We ran r2SCAN ΔSCF on r2SCAN+rVV10 geometries on a surface Rh atom (bonded to 9 Rh, and to Zr of the adsorbate; 0.1 Å below the adsorbate-free surface's top heavy atom) beside intact adsorbed ZrCl4 on bare Rh(111) (coverage 1.01 per nm²) (remark: its lab check passed, but had no case like this) and found that its Rh 3d5/2 XPS peak position on a Fermi-referenced binding-energy scale calibrated with one measured line is 307.12 eV, its ΔEB(Rh 3d5/2) relative to the substrate line is -0.10 eV, its initial-state component of the Rh 3d5/2 binding energy shift with respect to the substrate line is -0.49 eV and its final-state component of the Rh 3d5/2 CLS (referenced to the substrate line) is 0.39 eV.